crystal  space group  case  functional  remark  ionization energy [eV]  lab value
SbScSeTe2  R3m  ultrathin sheet, 1-layer  DFT (LDA)  doubtful  5.29  -
STeW  R3m  ultrathin sheet, 1-layer  PBE+D3(BJ)  doubtful  4.34  -
ordered Mg0.6Cd0.4O  Immm  (010)-oriented surface, 8.9 Å thick film  DFT (PBEsol)  -  5.10  -
TiC  P63/mmc  (0001) surface, 8.6 Å film  DFT (PBE)  -  4.46  -
ordered Hf0.5Ti0.5O2  Pmn21  (100)-oriented surface, 5.8 Å thick film  DFT (PBE)  -  7.68  -
copper indium telluride  I-42d  (110)-oriented surface, 6.6 Å thick film  RPBE  doubtful: this method may have relaxed the cell to another structure than the given one  4.88  -
InN4Sc2Y  I-4m2  (100)-oriented surface, 9.3 Å thick film  DFT (PBE)  -  3.72  -
rutile-type silica  -  (110)-oriented surface, 12.0 Å thick film  PBE+D3(BJ)  -  7.98  SiO2 (amorphous): ionisation energy = 9.4 eV
matlockite-type BaClF  -  (100)-oriented surface, 8.9 Å thick film  DFT (PBE)  -  6.38  -
BGeLiO4  I-4  (100)-oriented surface, 9.1 Å thick film  DFT (LDA)  -  7.50  -
Ta2O5  Pmmn  (010) surface, 6.6 Å film  optB86b-vdW  -  5.79  -
BaTeO3  P21/m  (001) surface, 6.8 Å film  SCAN  -  5.34  -